RPBE predicts that coherently strained Mo on Zn(0001) (remark: the same calculation in r2SCAN+rVV10 missed its lab check on wetting; a layer relaxed to another structure in this method) has an energy per atom to add monolayer 2 from the unstrained bulk metal of 0.38 eV and an energy per atom to add monolayer 3 from the unstrained bulk metal of 0.49 eV.
GGA-PBEsol gives coherently strained V on Rh(100) (remark: the same calculation in r2SCAN+rVV10 missed its lab check on wetting; a layer relaxed to another structure in this method) an energy per atom to add monolayer 2 from the unstrained bulk metal of -0.13 eV and an energy per atom to add monolayer 3 from the unstrained bulk metal of 0.27 eV.